DFT results

SevenNet-0 (machine-learned potential) run on FeGa2Te4 (P-42m), +1% biaxial strain in the (001) plane (remark: not the ground state) finished: mean atomic volume = 31.6 A^3/atom